DFT results

wurtzite CdSe (P63mc) by DFT-PBE → Debye temperature derived from elastic moduli 179.1 K; vs experimental value: Debye temperature 181 K
hexagonal LaPtSb (P-6m2, no. 187) by DFT-r2SCAN → Debye temperature derived from elastic moduli 200.9 K